A complex of S replacing O and Ti replacing Hf in m-hafnia (charge -1, spin 1/2, on the O site with 3 Hf at a mean 2.08 Å, about C1 symmetry, nucleus: O with 1 Ti at 2.02 Å and 3 Hf at 2.10 to 2.20 Å, 2.02 Å from the atom with the most spin) was studied in HSE06 hybrid DFT, where its isotropic ¹⁷O hyperfine coupling a equals 2.26 MHz, its axial ¹⁷O hyperfine coupling b (A∥ = a + 2b) equals -2.67 MHz, its net spin on the atom (in its Voronoi cell) equals 0.023 electrons and its net p spin on the atom (in its PAW sphere) equals 0.005 electrons.